r2SCAN+rVV10 run on HfO2:Si (Pca2₁, Si on 6.25% of cation sites), clamped to the polar phase's (111) plane at +2% biaxial strain, in its own lowest orientation, one quasi-random Hf30Si2O64 cell (remark: the best-oriented polar phase is strongly distorted) finished: volume per cation = 33.62 Å3, mean in-plane stress (tensile positive) = 4.0 GPa
r2SCAN+rVV10 run on tetragonal (P42/nmc) Hf0.5Zr0.5O2, clamped to the polar phase's (101) plane at +2% biaxial strain, in its own lowest orientation, one quasi-random Hf16Zr16O64 cell (remark: the tetragonal cell is distorted, and is tetragonal only on average) finished: volume per cation = 33.78 Å3, mean in-plane stress (tensile positive) = 1.8 GPa